Simulation summary

## AuRbI3 in C2/m
r2SCAN+rVV10 results
net magnetic moment: 0.0 μB per atom

## Te4S in P3221
r2SCAN results
net magnetic moment: 0.0 μB per atom

## Tl3V5O14 in P31m
r2SCAN results
net magnetic moment: 0.0 μB per atom

## Pb6SnC7O21 in R3
r2SCAN results
net magnetic moment: 0.0 μB per atom

## actinium trichloride in P6_3/m
r2SCAN results
net magnetic moment: 0.0 μB per atom

## potassium hexahydroxostannate in R-3
r2SCAN+rVV10 results
net magnetic moment: 0.0 μB per atom

## Ta10HfO25 in P-4m2
r2SCAN results
remark: the magnetic order is undecided
net magnetic moment: 0.1 μB per atom

## YInS2 in R-3m
r2SCAN+rVV10 results
net magnetic moment: 0.0 μB per atom

## GaHgMg2 in Fm-3m
PBEsol results
net magnetic moment: 0.0 μB per atom

## InSb2S4Cl in P2_1/m
r2SCAN+rVV10 results
net magnetic moment: 0.0 μB per atom

## indium selenide bromide in Pmmn
r2SCAN+rVV10 results
net magnetic moment: 0.0 μB per atom

## indium(I) bromide in Fm-3m
r2SCAN+rVV10 results
net magnetic moment: 0.0 μB per atom

## Zr3LuS6 in C2/m
r2SCAN results
net magnetic moment: 0.0 μB per atom

## ZnPd2Ca in I4/mmm
r2SCAN results
net magnetic moment: 0.0 μB per atom

## Zn3BO3As in R3c
r2SCAN results
net magnetic moment: 0.0 μB per atom

## Ge6Si in R-3
r2SCAN+rVV10 results
net magnetic moment: 0.0 μB per atom